DFT results

AlN(10-10) passivated with a single OH on every outermost Al and a single H on every outermost N, etch step *Al + *NH2 + HCl(g) → *Al-Cl + NH3(g) (HCl turning NH2 into NH3; once the site has reacted with 1 HCl), A_cell = 0.93 nm² by r2SCAN+rVV10 (remark: not checked against measurements; includes the relief of any strain from the step before; other bonds change too; the surface is metastable, as it has a lower form) → relative energy of the separated products (separated reactants = 0) 0.00 eV, energy of the adsorbed products relative to the separated reactants -0.25 eV
reaction SiCH3* + H* → CH4* + Si* on Si/Ti-terminated C54-TiSi2(131) (axes a < b < c) by rev-vdW-DF2 (remark: not checked against measurements) → reaction energy relative to isolated adsorbed species, without coadsorbate interactions -0.25 eV
Ge(110) capped by a monolayer of H, one on each topmost Ge, etch step (*Ge)(*GeH)2GeBr + Br2(g) → (*Ge)(*GeH)GeBr2 + *GeHBr (Br2 breaking the Ge-Ge chain bond), 1.36 nm² slab cell by r2SCAN+rVV10 (remark: not checked against measurements; a ligand bridges two atoms, which the equation doesn't show; other bonds change too) → reaction energy from the separated reactants to the product 0.03 eV
reaction Ti(N(CH3)2)2Cl2* + SiI3* → Ti(N(CH3)2)2Cl* + SiClI3* on Si/Ti-terminated Ti5Si3(0001) by optB88-vdW//rev-vdW-DF2 (remark: this method puts whole depositions too far uphill; the program warned about an electronic state; an adsorbed state has a lower form, perhaps behind a barrier; a pose with a barely broken bond is lower) → reaction energy relative to isolated adsorbed species, without coadsorbate interactions 2.07 eV
the reaction Mo(NH3)P* → Mo(NH3)* + P* on Mo/N-terminated β-Mo2N(001) by r2SCAN+rVV10//rev-vdW-DF2 (remark: this method puts whole depositions too far uphill) → reaction energy relative to isolated adsorbed species, without coadsorbate interactions 0.22 eV
the reaction Rh(C2H4)* → Rh* + C2H4* on Rh(100) by optB88-vdW//rev-vdW-DF2 (remark: this method puts whole depositions too far uphill) → reaction energy relative to isolated adsorbed species, without coadsorbate interactions 0.10 eV
amorphous phase of LaAlO3, reaction Al-O + HCl → Al-Cl + H-O of one molecule with one Al-O bond, at one typical 1.79 Å bond of the attacked AlO4 unit, leaving O shared by 2 Al and 1 La, its other bonds at 93° and 126° to this one by PBE0-D3(BJ) on r2SCAN+rVV10 geometries (remark: the same calculation in r2SCAN+rVV10 missed its lab check on reaction energies; a learned potential made the glass; other bonds change too; the search is unsure in glasses with a metal; the molecule falls apart with no barrier; the attacked bond doesn't fully break) → E(product) − E(empty glass) − E(free molecule) 0.93 eV
reaction Al(iPr-amd)Cl* → Al(iPr-amd)* + Cl* on Al-terminated Ni2Al3(10-11), iPr-amd: N,N'-diisopropylacetamidinate by r2SCAN+rVV10//rev-vdW-DF2 (remark: this method puts whole depositions too far uphill) → reaction energy relative to isolated adsorbed species, without coadsorbate interactions 0.33 eV
the reaction N2H4* → NH2NH* + H* on Ir(111) precovered with 3.1 acac per nm², 1.61 nm² cell, acac: acetylacetonate by RPBE//rev-vdW-DF2 (remark: not checked against measurements; the layer rearranges into a higher form than its reference, and a lower one may exist; the layer rearranges into a lower form than its reference; the layer has a lower arrangement that the search missed; the search may have missed a lower arrangement of the layer) → reaction energy relative to isolated adsorbed species, without coadsorbate interactions 0.07 eV
Si(001) 2x1 (rest of the surface covered with H), reaction SnH3* + H* → SnH2* + H2(g) (elimination from an adsorbed fragment; the group's H leaves with the other site's H) at the two atoms of one dimer (Si-SnH3 and Si-H), A_cell = 2.36 nm² by RPBE//r2SCAN+rVV10 (remark: not checked against measurements; a state may be no true minimum; the path's product lies well above the lowest) → energy of reaction to the adsorbed products, without desorption 1.87 eV, energy of desorption of the volatile reaction product 0.00 eV
Hf(NH2)F3(ads) → Hf(NH2)F2(ads) + F(ads) on HfN(100) with mixed Hf/N termination by optB88-vdW//rev-vdW-DF2 (remark: this method puts whole depositions too far uphill) → reaction energy relative to isolated adsorbed species, without coadsorbate interactions 0.50 eV
β-Si3N4(0001) surface with 6.0 NH2/nm² and 6.0 NH/nm², reaction N-H* + N-B(NH2)2* → (N)2B(NH2)* + NH3 (condensation; following N-H* + BCl3 → N-BCl2* + HCl and then N-BCl2* + NH3 → N-BCl(NH2)* + HCl and then N-BCl(NH2)* + NH3 → N-B(NH2)2* + HCl; the grafted B is bonded to one NH of the surface), A_cell = 1.50 nm² by rev-vdW-DF2//r2SCAN+rVV10 (remark: not checked against measurements) → ΔE_rxn (to separated products) 1.01 eV, energy of reaction to the adsorbed products, without desorption 1.14 eV
NH* dissociation to H* and N* on the Pt(111) surface by rev-vdW-DF2 (remark: not checked against measurements) → reaction energy relative to isolated adsorbed species, without coadsorbate interactions 0.35 eV
reaction AlCpI* → Al(Cp)* + I* on Al-terminated D023-ZrAl3(110) by r2SCAN+rVV10//rev-vdW-DF2 (remark: this method puts whole depositions too far uphill) → reaction energy relative to isolated adsorbed species, without coadsorbate interactions -0.22 eV
Si3H8* + I* → SiH3SiH2SiH2* + HI* step on Si-terminated NbSi2(10-12) bearing an I precoverage of 5.2 atoms per nm², slab cell with a surface area of 1.53 nm² by RPBE//rev-vdW-DF2 (remark: not checked against measurements; an adsorbed state may be short-lived; the layer rearranges into a higher form than its reference, and a lower one may exist) → reaction energy relative to isolated adsorbed species, without coadsorbate interactions 0.42 eV
elementary step N2H4* → NH2NH* + H* on N(CH3)2-covered Mo(321) with 3.6 preadsorbed N(CH3)2 per nm², slab cell with a surface area of 1.11 nm² by RPBE//rev-vdW-DF2 (remark: not checked against measurements) → reaction energy relative to isolated adsorbed species, without coadsorbate interactions -1.35 eV